When a Ga dangling bond with two As and one O back-bond near the Al<sub>2</sub>O<sub>3</sub>/Ga-terminated GaAs(001) interface (0.8 Å into the GaAs from interface 1, the upper cation-terminated (001) face of GaAs against Al2O3, total charge 0, reaction: Ga• + H2 → Ga-H + H) is calculated with r2SCAN+rVV10 + transition-state theory with a kT/h prefactor (remark: one path at one site in one model; the released atom ends up bonded, not free; the H2 is bound to the site; not checked against measurements), the log10 of the zero-point-corrected forward rate per second (at 125 °C) is 6.2, the log10 of the zero-point-corrected forward rate per second (at 400 °C) is 9.2, the log10 of the zero-point-corrected reverse rate per second (at 125 °C) is 4.0 and the log10 of the zero-point-corrected reverse rate per second (at 400 °C) is 7.9. When one Ir atom on free-standing monolayer h-BN with a Stone-Wales defect (where it lands from above, in a periodic sheet of 72 atoms) is calculated with HSE06+rVV10 on r2SCAN+rVV10 geometries (remark: the atom heals the defect), the highest filled level relative to the vacuum (on the atom's side) is -5.49 eV and the lowest empty level relative to the vacuum (on the atom's side) is -3.21 eV. When GeF<sub>4</sub> in solid form (molecular solid, I-43m, 1 f.u. per primitive cell) is calculated with PBE0-D4//rev-vdW-DF2 (remark: the same calculation in rev-vdW-DF2 missed its lab check on differences between like compounds; melting and decomposition are ignored), the log10 of the vapor pressure in Pa (-175 °C) is -10.0, the log10 of the vapor pressure in Pa (-125 °C) is -2.1, the log10 of the vapor pressure in Pa (-75 °C) is 1.8, the log10 of the vapor pressure in Pa (25 °C) is 5.5 and the sublimation temperature at a vapor pressure of 1 Torr is 205 K. We ran r2SCAN on an O atom (bonded to 4 In; 4.00 Å from the defect) at an O vacancy holding two H (charge +2; as one H on metal and a hydroxyl; the missing O was bonded to 3 In and 1 Zn; nearest metals In at 2.0 Å, Zn at 2.1 Å, In at 2.3 Å, In at 2.7 Å and Ga at 3.1 Å) in amorphous In-Ga-Zn oxide (In:Ga:Zn = 4:2:3) (remark: such values missed their lab check; a learned potential made the glass) and found that its quadrupole coupling C_Q of ¹⁷O is -3.46 MHz and its field-gradient asymmetry η is 0.15. When the reaction cyclo[CH(SiCl3)CHCHCHCH]* → cyclo[CH(SiCl2)CHCHCHCH]* + Cl* on Si-terminated TiSi(210) (axes b < c < a) is calculated with RPBE//rev-vdW-DF2 (remark: not checked against measurements), the reaction energy (each species adsorbed separately) is -1.13 eV. We ran r2SCAN on Bi on N's site at the I1 stacking fault on (0001) in AlN (#186) (in the q = 0 charge state) (remark: not checked against measurements) and found that its segregation energy (on the site nearest the fault plane, negative if bound) is -0.334 eV and its change in the fault energy per 1% of sites (estimated for a dilute random solution) is 1.0 mJ/m². We ran ωB97M-V//ωB97X-D3(BJ) on the gas-phase dissociation SnF2Cl → SnFCl + F (remark: not checked against measurements) and found that its bond dissociation energy at 0 K is 2.74 eV. We ran r2SCAN+rVV10//rev-vdW-DF2 on the H dissociation step AlH(N(CH<sub>3</sub>)<sub>2</sub>)(ad) → Al(N(CH<sub>3</sub>)<sub>2</sub>)(ad) + H(ad) on the Al/Co-terminated CoAl(110) slab (remark: the same calculation in rev-vdW-DF2 missed its lab check; the slab's lower magnetic state isn't used) and found that its activation barrier from the adsorbed reactant is 0.04 eV. We ran transition-state theory on ωB97M-V//r2SCAN+rVV10 on the reaction NH2* + H* → NH3(g) (recombinative desorption) at two neighbouring top atoms (Ga-NH2 and Ga-H) on GaN(0001) with H background coverage around the reaction site (H-covered to 0.75 monolayer, 1.05 nm² periodic surface cell) (remark: r2SCAN+rVV10 missed its lab check on barriers; the products lie above the transition state; the surface rearranged as it relaxed) and found that its log10 of the rate constant of crossing the barrier in s⁻¹ (700 °C) is 4.3, its log10 of the rate constant of crossing the barrier in s⁻¹ (900 °C) is 5.9 and its log10 of the rate constant of crossing the barrier in s⁻¹ (1100 °C) is 7.1. When SiCl4 adsorbed on bare amorphous Al2O3 (coverage 0.90 per nm², intact) is calculated with r2SCAN+rVV10 (remark: one small patch, and a learned potential made the glass; at best metastable, as a reacted form is lower in r2SCAN+rVV10), the deformation energy of the surface is 0.13 eV, the deformation energy of the adsorbate is 0.04 eV, the interaction energy of the deformed adsorbate and surface is -0.82 eV, the nonlocal dispersion term of the adsorption energy is -0.37 eV, the zero-point energy change on adsorption is 0.02 eV and the highest harmonic wavenumber of the adsorbate is 635 cm-1. We ran HSE06 on an Al<sub>Ga</sub>-N<sub>O</sub> pair in InGaZnO<sub>4</sub> (#10) (Ga and Zn ordered in rows, charge +2, spin 1/2, on the O site with 2 Ga and 2 Zn at a mean 1.99 Å, about Cs symmetry, nucleus: O with 1 N at 1.37 Å, 1 Al at 2.04 Å and 1 In at 2.23 Å, 1.37 Å from the atom with the most spin) and found that its principal ¹⁷O hyperfine value (smallest in size) is 23.8 MHz, its principal ¹⁷O hyperfine value (middle in size) is 26.4 MHz, its principal ¹⁷O hyperfine value (largest in size) is -155 MHz and its core-polarization part of the isotropic ¹⁷O hyperfine coupling is 49.8 MHz. When the reaction NH3* → NH2* + H* on Ru(0001) precovered with 2.0 CH2CHCHCH2 per nm² (1.02 nm² cell) is calculated with rev-vdW-DF2 (remark: this method missed its lab check on clean surfaces' barriers; any barrier to entering the layer is left out), the energy of the transition state relative to the gas-phase reactant is 0.28 eV. We ran r2SCAN+rVV10 on the reaction NH3(g) → NH2* + H* (dissociative adsorption; NH2 goes to the In atom and H to the N atom) at two bonded surface atoms (bare In and bare N) on clean InN(10-10) (1.61 nm² cell) and found that its length of the new N-In bond in the product is 2.24 Å and its length of the new H-N bond in the product is 1.02 Å. When dissociative electron attachment to gas-phase MoClBr<sub>2</sub> yielding MoClBr⁻ + Br is calculated with ωB97M-V//ωB97X-D3(BJ) (remark: not checked against measurements), the thermochemical threshold energy at 0 K is 0.73 eV. When the reaction cyclo[C(CH2CH3)(SiCl2)CHCHCHCH]* → cyclo[C(CH2CH3)(SiCl)CHCHCHCH]* + Cl* on Si-terminated IrSi(011) (axes b < a < c) is calculated with r2SCAN+rVV10//rev-vdW-DF2 (remark: not checked against measurements), the reaction energy (each species adsorbed separately) is -0.04 eV. We ran rev-vdW-DF2 on SiHMe3 adsorbed on Ir(111), with a quarter layer of O in fcc hollows (2×2) (coverage 0.98 per nm², intact) (remark: at best metastable, as a reacted form is lower in r2SCAN+rVV10) and found that its shortest bond from adsorbate H to surface Ir is 1.71 Å. When O vacancy with added H near the amorphous HfO<sub>2</sub>/amorphous InGaZn<sub>4</sub>O<sub>7</sub> interface (5.4 Å deep in a-HfO<sub>2</sub>, measured from interface 1) is calculated with HSE06 (remark: one site in one model; one charge is only metastable; the passivant doesn't stay bonded at the defect; the defect moves or rebonds away from this site; this method missed its lab check), the transition level above valence band of amorphous InGaZn4O7 (+3/+1) is 3.86 eV. When an isolated pair of neutral K and Sr atoms (lowest electronic state found, spin-unrestricted) is calculated with scalar-relativistic r2SCAN, the expectation value of S² (0.6 Å apart) is 0.75, the expectation value of S² (0.7 Å apart) is 0.75, the expectation value of S² (0.8 Å apart) is 0.76, the expectation value of S² (0.9 Å apart) is 1.08, the expectation value of S² (1 Å apart) is 8.75 and the expectation value of S² (1.1 Å apart) is 3.79. We ran r2SCAN on Y<sub>Sn</sub> in cassiterite (SnO<sub>2</sub>) (in the q = -1 charge state) (remark: such values missed their lab check, which had only other elements) and found that its initial-state Sn 3d binding-energy shift from the perfect crystal (mean over 2 atoms 3.2 Å from the defect's centre) is -0.56 eV and its initial-state Sn 3d binding-energy shift from the perfect crystal (mean over 3 atoms 3.7 Å from the defect's centre) is -0.38 eV. We ran TASK on substitutional tungsten (W_In) near the interface in an amorphous HfO<sub>2</sub>-on-In<sub>3</sub>GaZn<sub>2</sub>O<sub>8</sub> stack, both layers amorphous (1.3 Å deep in a-In<sub>3</sub>GaZn<sub>2</sub>O<sub>8</sub>, measured from interface 1) (remark: one site in one model; shallow levels aren't counted; includes a wider rearrangement of the stack) and found that its stable charge with the Fermi level at the VBM of amorphous In3GaZn2O8 is 3 e and its stable charge with the Fermi level at the CBM of amorphous In3GaZn2O8 is 0.00 e. When an individual Ni adatom on top of the second pseudomorphic Ni layer on Cu(111) is calculated with transition-state theory on r2SCAN+rVV10 with PBEsol's prefactor (remark: not checked against measurements; the added element's arrangement is assumed), the rate per path of hopping in the easiest direction (25 °C) is 9.2e+10 s⁻¹. We ran rev-vdW-DF2//r2SCAN+rVV10 on the reaction O-H* + Ru(tmm)(CO)3 → O-Ru(CO)3(tmm·H)* (Ru(tmm)(CO)3 = tricarbonyl(trimethylenemethane)ruthenium) at a full inhibitor layer of acetylacetone (enol) (bound by Hacac + OH* → C5H7O2* + H2O; 2.0 per nm²) on amorphous TiO<sub>2</sub> film surface with an areal OH density of 4.1/nm² (1.46 nm² supercell) (remark: not checked against measurements; from a constrained structure, not a true saddle; one patch of a glass that a learned potential made) and found that its transition-state energy (relative to the separated reactants) is 0.79 eV, its activation barrier (from the adsorbed state) is 1.49 eV and its shift of the transition-state energy by the inhibitor (inhibited less uninhibited surface, each at its best site) is 0.44 eV. We ran ωB97X-D3(BJ) on gaseous Ga(SiH3)3 (name: tris(silyl)gallium) and found that its zero-point energy is 2.019 eV. When Si on a Ni site at the Σ5 (210)[001] symmetric tilt grain boundary of CaF2-type NiSi<sub>2</sub> (substituting on the most compressed Ni site, one antisite atom per 1.30 nm²) is calculated with r2SCAN (remark: not checked against measurements), the segregation energy from a substitutional site in bulk NiSi2 (negative if bound) is -0.18 eV.